Computed values

crystal; space group; system; method; surface formation energy [J/m2]
GaAlSe3; No. 9; (201) face; r2SCAN+rVV10; 0.55
Pd4Sn; No. 87; (231) face; r²SCAN; 1.45
RhPtAs; No. 225; (100) face; r2SCAN+rVV10; 1.33
Cs3ZnF5; I4/mcm; (110) surface; r²SCAN; 0.31